Task: estimate the r2SCAN+rVV10 result for a (111) BaTiO$_3$/BaSnO$_3$ perovskite SL (1 and 1 cation planes in turn, stress-free, space group Fm-3m) (remark: not checked against measurements).
Answer: O contribution to the valence band maximum 0.99, Ti contribution to the conduction band minimum 0.90 and O contribution to the conduction band minimum 0.07

Q: What does r2SCAN+rVV10 give for a (111) superlattice of perovskite BaTiO3 and CaTiO3 (2 and 2 cation planes in turn, stress-free, space group R3) (remark: not checked against measurements)?
A: The O contribution to the valence band maximum is 0.98, the Ti contribution to the conduction band minimum is 0.90 and the O contribution to the conduction band minimum is 0.08.

Task: estimate the r2SCAN+rVV10 result for perovskite (SrTiO$_3$)_8 containing 2 Sr-site Na and 2 Ti-site Nb (one quasi-random cell, stress-free, space group P1) (remark: not checked against measurements; functionals give different space groups).
Answer: O contribution to the valence band maximum 0.98, Ti contribution to the conduction band minimum 0.67, Nb contribution to the conduction band minimum 0.24 and O contribution to the conduction band minimum 0.07

Q: What does r2SCAN+rVV10 give for rutile TiO$_2$ with 1 Ti replaced by Ce in a supercell of 16 formula units (stress-free, space group Cm) (remark: not checked against measurements; the rutile cell can't hold a distortion that may lower it)?
A: The O contribution to the valence band maximum is 0.98 and the Ce contribution to the conduction band minimum is 0.96.

Task: estimate the r2SCAN+rVV10 result for TiO$_2$ (anatase, 16 f.u.) with V on 1 of the Ti sites and N on 1 of the O sites (lowest arrangement found, stress-free, space group Pm) (remark: not checked against measurements).
Answer: O contribution to the valence band maximum 0.70, N contribution to the valence band maximum 0.19, V contribution to the valence band maximum 0.07, Ti contribution to the conduction band minimum 0.87 and V contribution to the conduction band minimum 0.08